Computed values

Compound	Symmetry	Functional	Result
Sr3Ca2Au	Immm	DFT-r2SCAN	plasma energy ħω_p 3.00 eV; √⟨v_F²⟩ 4.41 ×10⁵ m/s; electrical resistivity times electron MFP 25.9 ×10⁻¹⁶ Ω m²; minimum plasma frequency 2.75 eV; largest principal plasma frequency 3.38 eV; figure of merit ρλ along the optimal transport axis 20.6 ×10⁻¹⁶ Ω m²
C5N5S3Cl	P21/c	r²SCAN+rVV10	Cl 3p orbital occupancy per atom 5.0; Cl 3p-band center vs. VBM (occupied states) -3.68 eV
YRuAl$_{11}$	C2/m	DFT-r2SCAN	electronic density of states at the Fermi level N(E$_{F}$) 0.37 per eV per atom
MoPt$_{9}$Cu$_{2}$	P4/mmm	DFT-r2SCAN	absorptive part ε$_{2}$ of the interband dielectric function averaged from 800 to 2500 nm 77
La$_{2}$Si$_{2}$O$_{7}$	P1	DFT-HSE06	theoretical bandgap energy 6.2 eV
LaNiZnN	P4/nmm	DFT-r2SCAN	bulk modulus B$_{0}$ 118 GPa
C$_{8}$H$_{22}$I$_{6}$N$_{2}$	P-1	r²SCAN+rVV10	average Bader volume of C 8.3 Å3; average Bader volume of H 5.9 Å3; average Bader volume of N 13.3 Å3; average Bader volume of I 47.5 Å3
NaAg2AcF8	I422	r²SCAN shifted to the HSE06 gap	n$_{⊥c}$ (λ = 589 nm) 1.62; n (E ∥ c, λ = 589 nm) 1.72